{"formula": "BaPt₂Al₃", "sg": "Cmcm", "xc": "r2SCAN", "NN Pt–Al separation [angstrom]": 2.54, "NN Ba–Al separation [angstrom]": 3.42}
{"formula": "Tl₃TmY₂Te₆", "sg": "C2/m", "xc": "r2SCAN+rVV10", "NN Tm–Te separation [angstrom]": 3.05, "NN Y–Te separation [angstrom]": 3.08, "NN Tl–Te separation [angstrom]": 3.42}
{"formula": "Na2MgH4", "sg": "I41/acd", "xc": "r2SCAN", "NN Mg–H separation [angstrom]": 1.91, "NN Na–H separation [angstrom]": 2.28}
{"formula": "Ba₄N₂BrCl", "sg": "R3̄m", "xc": "r2SCAN+rVV10", "NN Ba–N separation [angstrom]": 2.78, "NN Ba–Cl separation [angstrom]": 3.31, "NN Ba–Br separation [angstrom]": 3.43}
{"formula": "WCr2Rh9", "sg": "R3m", "xc": "r2SCAN", "NN Cr–Rh separation [angstrom]": 2.64, "NN W–Rh separation [angstrom]": 2.65, "shortest Rh–Rh distance [angstrom]": 2.66}
{"formula": "CaTi₂SnO₆", "sg": "Amm2", "xc": "r2SCAN", "NN Ti–O separation [angstrom]": 1.74, "NN Sn–O separation [angstrom]": 2.22, "NN Ca–O separation [angstrom]": 2.41}
{"formula": "Y2IrPd", "sg": "Fm-3m", "xc": "r2SCAN", "NN Y–Ir separation [angstrom]": 2.99, "NN Y–Pd separation [angstrom]": 2.99}
{"formula": "LaMg2Au4In", "sg": "R-3m", "xc": "r2SCAN", "NN Mg–Au separation [angstrom]": 2.76, "NN Au–In separation [angstrom]": 2.92, "NN La–Au separation [angstrom]": 3.18}
{"formula": "Sr₄Al₅Si₆", "sg": "Cmc2₁", "xc": "r2SCAN", "shortest Si–Si distance [angstrom]": 2.42, "NN Al–Si separation [angstrom]": 2.46, "NN Sr–Si separation [angstrom]": 3.10}
{"formula": "Au₂AgGa", "sg": "P2₁/c", "xc": "r2SCAN", "NN Au–Ga separation [angstrom]": 2.62, "NN Ag–Ga separation [angstrom]": 2.76}
{"formula": "Ag2TeO3", "sg": "P21/c", "xc": "r2SCAN", "NN Te–O separation [angstrom]": 1.89, "NN Ag–O separation [angstrom]": 2.35}
{"formula": "Pr₄B₄O₁₁F₂", "sg": "C2/c", "xc": "r2SCAN", "NN B–O separation [angstrom]": 1.36, "NN Pr–O separation [angstrom]": 2.40, "NN Pr–F separation [angstrom]": 2.51}
{"formula": "Y₂Ni₇", "sg": "P6₃/mmc", "xc": "r2SCAN", "shortest Ni–Ni distance [angstrom]": 2.41, "NN Y–Ni separation [angstrom]": 2.80}
{"formula": "CoMoO4Cl", "sg": "P4/nmm", "xc": "r2SCAN+U+rVV10", "NN Mo–O separation [angstrom]": 1.76, "NN Co–O separation [angstrom]": 1.94, "NN Co–Cl separation [angstrom]": 2.14}
{"formula": "Rb3Pa2UAs6", "sg": "C2/m", "xc": "r2SCAN+rVV10", "NN U–As separation [angstrom]": 2.83, "NN Pa–As separation [angstrom]": 2.85, "NN Rb–As separation [angstrom]": 3.51}
{"formula": "NiAlGe", "sg": "P4/nmm", "xc": "r2SCAN", "NN Ni–Ge separation [angstrom]": 2.47, "NN Ni–Al separation [angstrom]": 2.48}